Calculated properties

| Formula | Symmetry | System | Method | Remark | Surface energy [J/m2] |
|---|---|---|---|---|---|
| tetragonal NaBa3Hf3O8F3 (001) surface | P4/nmm | - | r2SCAN+rVV10 | - | 0.49 |
| cubic titanium cobalt beryllium silicide Ti3Co4Be7Si (311) surface | Fm-3m | without spin polarization | r2SCAN | - | 2.70 |
| orthorhombic barium platinum selenide BaPtSe2 (010) surface | Cmcm | - | r2SCAN+rVV10 | - | 0.55 |
| orthorhombic sodium copper tin telluride NaCuSnTe2 (100) surface | Pnma | - | r2SCAN+rVV10 | - | 0.29 |
| tetragonal Ba4Mg4SbAs3F4 (112) surface | P4mm | - | r2SCAN | - | 0.53 |
| cubic lanthanum rhodium germanide LaRhGe3 (110) surface | Pm-3n | - | r2SCAN | - | 0.91 |
| hexagonal intermetallic SrPd5 (21-30) surface | P6/mmm | - | r2SCAN | - | 1.39 |
| tetragonal MgZr4Pt4Au2Pb4Sn (211) surface | I-4 | - | r2SCAN+rVV10 | may be polar | 1.45 |
| RbNb3Mo2O14 | Imm2 | (100) surface | r2SCAN | - | 0.62 |
| YPd | Cmcm | (111) surface | r2SCAN | - | 1.12 |
| monoclinic tungsten nickel phosphide WNiP6 (001) surface | C2/m | - | r2SCAN | - | 0.54 |
| half-Heusler HfRhAs (211) surface | - | - | r2SCAN | may be polar | 2.07 |
| GeSi3 | R-3m | (10-14) surface | r2SCAN | - | 1.49 |
| wolframite-type MgMoO4 (010) surface | - | - | r2SCAN | - | 0.58 |
| orthorhombic bismuth tin selenide BiSn5Se6 (13-1) surface | Amm2 | - | rev-vdW-DF2 | - | 0.37 |
| hexagonal hafnium titanium nitride HfTiN2 (10-12) surface | P63/mmc | - | r2SCAN | - | 2.04 |